First-principles data

a-SiO2 with a surface OH coverage of 4.1 per nm², RuO4 adsorbed on a full inhibitor layer of benzotriazole (bound by benzotriazole + OH* → C6H4N3* + H2O; 2.1 per nm²), 1.45 nm² periodic slab model by optB88-vdW//r2SCAN+rVV10 (remark: not checked against measurements; one patch of a glass that a learned potential made; the slab has a lower form) => molecular adsorption energy (negative if bound) -0.73 eV
clean Cu(111) surface, (cyclopentadienyl)tris(dimethylamido)hafnium adsorbed on a full inhibitor layer of hexanethiol (bound by HexSH → C6H13S* + ½ H2; 6.1 per nm²), 1.48 nm² periodic slab model by rev-vdW-DF2//r2SCAN+rVV10 (remark: not checked against measurements) => molecular adsorption energy (negative if bound) -0.42 eV
amorphous Si3N4 with 4.3 NH2 and 4.3 NH per nm², tetrakis(dimethylamido)hafnium adsorbed on a full inhibitor layer of 1,2,4-triazole (bound by triazole + NH2* → C2H2N3* + NH3; 3.4 per nm²), 1.16 nm² cell by optB88-vdW//r2SCAN+rVV10 (remark: not checked against measurements; one patch of a glass that a learned potential made; the slab has a lower form) => molecular adsorption energy (negative if bound) -1.35 eV
(110)-oriented silicon terminated with one hydrogen per topmost surface atom, AsH3 adsorbed, 1.25 nm² periodic slab model by r2SCAN+rVV10 (remark: not checked against measurements) => molecular adsorption energy (negative if bound) -0.15 eV